First-principles data

Crystal, Space group, System, Functional, Remark, Result
half-Heusler HfPdSn, -, -, "AMSET without the carriers' screening of phonons (r²SCAN's bands fitted to HSE06's, with spin-orbit coupling)", -, "polar optical phonon (POP) fraction of intrinsic hole scattering at 600 K 84 %; thermoelectric power factor (PF) anisotropy ratio, best/worst axis, with hole doping optimized for the best axis (AMSET, T = 600 K) 1.0; (S²σ)_max for hole doping along the highest-PF axis (AMSET, T = 600 K) 75.8 μW/(cm K²); electrical conductivity σ computed with AMSET for 10¹⁹ cm⁻³ hole doping at 600 K 79 S/cm; hole drift mobility μ computed using AMSET at a carrier density of 10¹⁹ cm⁻³ and 600 K 49 cm²/(V s)"
Ho2 O2 Se1, P-3m1, -, HSE06+D3, 4f levels left out, calculated VBM–CBM gap 3.1 eV
Al2 Si1 Te1, I-42d, -, "AMSET without the carriers' screening of phonons (r²SCAN's bands fitted to HSE06's, with spin-orbit coupling)", -, "relative contribution of polar optical phonons to electron scattering in the pure crystal at 900 K 86 %; best-to-worst-axis S²σ ratio at 900 K from AMSET, at the electron concentration that maximizes the best-axis S²σ 2.1; maximum n-type power factor along the best axis at 900 K (AMSET) 47.4 μW/(cm K²); AMSET n-type conductivity at 900 K for n = 10¹⁹ cm⁻³ 59 S/cm; electron drift mobility μ computed using AMSET at a carrier density of 10¹⁹ cm⁻³ and 900 K 37 cm²/(V s)"
MgHg4Te5, I-4, (120) surface, r²SCAN+rVV10, -, γ_surf 0.3 J m-2